DFT results

| Compound | Symmetry | System | Functional | Result |
|---|---|---|---|---|
| K-In compound KIn4 | I4/mmm | - | LDA | DOS within ~0.2 eV of E_F 0.400 states/eV per atom |
| Mg-Zn compound Mg2Zn | - | thin (001)-oriented layer, thickness ≈ 10 Å, indexed as {0001} in the underlying hexagonal cell | LDA | DOS within ~0.2 eV of E_F 0.347 states/eV per atom |
| hafnium titanium nitride (HfTi2N3) | I4/mmm | (110) face, 8.7 Å slab | PBEsol | DOS within ~0.2 eV of E_F 0.463 states/eV per atom |
| Al-Cu compound Al2Cu | P-3m1 | - | PBE | DOS within ~0.2 eV of E_F 0.230 states/eV per atom; mean Fermi velocity ⟨v_F⟩ 10.41 10⁵ m/s |
| HfTiSi2 | P21/m | - | WC | DOS within ~0.2 eV of E_F 0.287 states/eV per atom |
| Hf-Ni compound HfNi3 | R-3m | (0001) face, 12.7 Å slab | r2SCAN | DOS within ~0.2 eV of E_F 0.409 states/eV per atom |
| lanthanum iodide (LaI) | P63/mmc | (11-20) face, 6.0 Å slab | PBE | DOS within ~0.2 eV of E_F 1.315 states/eV per atom |
| hcp Ir | P63/mmc | - | vdW-DF-C09 | DOS within ~0.2 eV of E_F 1.167 states/eV per atom |
| Co1 Ge1 Ni1 Si1 | Pmc21 | - | PBE | DOS within ~0.2 eV of E_F 0.352 states/eV per atom |
| I1 P1 W1 | P63mc | - | r2SCAN+rVV10 | DOS within ~0.2 eV of E_F 0.244 states/eV per atom |
| strontium ruthenium arsenide (SrRu2As2) | I4/mmm | - | r2SCAN+SOC | DOS within ~0.2 eV of E_F 0.316 states/eV per atom |
| TaNb2C3 | Immm | - | PBE | DOS within ~0.2 eV of E_F 0.339 states/eV per atom |